Computed values

According to r2SCAN, Sn2VS2Se4 [C2/m, #12] (remark: doubtful: it includes the strain energy of another functional's geometry) has a formation energy of -0.52 eV per atom.
At the PET-OMat-S (machine-learned potential) level, W2S3Te [Imm2] (remark: doubtful: it includes the strain energy of another functional's geometry) shows a formation energy of -0.59 eV per atom.
At the r2SCAN level, AgCu4Al5 [C2/m] (remark: doubtful: it includes the strain energy of another functional's geometry) shows a formation energy of -0.18 eV per atom.
According to PBEsol, K4Sb3Br3 [Cm, #8] has a formation energy of -0.94 eV per atom.
At the PBEsol level, NbCrC2 [P4/mmm, #123] shows a formation energy of -0.16 eV per atom.
At the PBEsol level, antiperovskite PbCa3O shows a formation energy of -1.64 eV per atom.
When SnO (P4/nmm) is measured, the formation enthalpy is -1.45 eV/atom (from crystalline Sn). According to r2SCAN, SnO [Pmn21, #31] (remark: doubtful: it includes the strain energy of another functional's geometry) has a formation energy of -1.29 eV per atom.
Experiment gives TiO2 (P42/mnm) a formation enthalpy of -218 kcal/mol, or -3.15 eV/atom (rutile). According to LDA, rutile TiO2 [P42/mnm, #136] has a formation energy of -3.45 eV per atom.
According to WC, AuYNa2Cl6 [Fm-3m, #225] (remark: doubtful: it includes the strain energy of another functional's geometry) has a formation energy of -1.56 eV per atom.
At the r2SCAN level, AlScO3 [R3c, #161] (remark: doubtful: it includes the strain energy of another functional's geometry) shows a formation energy of -3.57 eV per atom.
At the PET-OMat-S (machine-learned potential) level, VNCl [Cmmm, #65] shows a formation energy of -0.66 eV per atom.
According to r2SCAN+rVV10, Ni2Pt3Ge2Si3 [Cmmm, #65] (remark: doubtful: it includes the strain energy of another functional's geometry) has a formation energy of -0.24 eV per atom.